| formula | system | method | remark | C_Q(¹⁷O) [MHz] | electric-field-gradient (EFG) asymmetry η |
|---|---|---|---|---|---|
| low-density non-crystalline InGaZnO4 (mass density 5.24 g/cm³) | O atom (bonded to 2 In and 1 Zn at 1.87 to 2.16 Å), quenched, defect-free, sample ID 7 | r2SCAN | such values missed their lab check; a learned potential made the glass | 4.52 | 0.62 |